{"compound": "RhIn₂", "space_group": "I4/mcm, no. 140", "system": "neutral antisite indium on the rhodium sublattice, Rh-rich limit, 24-atom supercell", "method": "r2SCAN meta-GGA", "E_f [eV]": 2.8}
{"compound": "PdF₃", "space_group": "P321, no. 150", "method": "GGA-PBEsol", "density of states within about 0.4 eV of the Fermi energy [states/eV per atom]": 0.442}
{"compound": "CuSbF₆", "space_group": "R-3, no. 148", "system": "neutral antisite antimony on the copper sublattice, 32 atoms/cell", "method": "PBEsol+DMFT", "maximum long-time d-shell magnetic moment in the paramagnetic phase [μ_B]": 0.976, "largest instantaneous d-electron local moment [μ_B]": 0.990}
{"compound": "La₂In", "space_group": "Pnma, no. 62", "system": "(010)-oriented surface, slab thickness = 5.5 Å", "method": "HSE06 hybrid DFT", "theoretical band-gap energy [eV]": 0.0}
{"compound": "Sn₃TeSe₃", "space_group": "P2₁/m, no. 11", "system": "neutral selenium monovacancy (4-fold site), 28 atoms/cell", "method": "r2SCAN meta-GGA", "average nearest-neighbor outward relaxation at the defect site [Å]": 0.015, "largest displacement of a host atom [Å]": 0.495}
{"compound": "MoIrAl", "space_group": "Imma", "method": "GGA-PBEsol", "enthalpy of formation [eV atom⁻¹]": -0.3}
{"compound": "BaGa2Ge2", "space_group": "P-3m1", "system": "Cu substituting for Ge, 25% Cu", "method": "r2SCAN+D3(BJ)", "density of states within about 0.4 eV of the Fermi energy [states/eV per atom]": 0.369}
{"compound": "Fe2Al", "space_group": "I41/amd", "system": "(110) surface, 5.0 Å film", "method": "r2SCAN meta-GGA", "total magnetic moment per atom [μ_B/atom]": 1.8}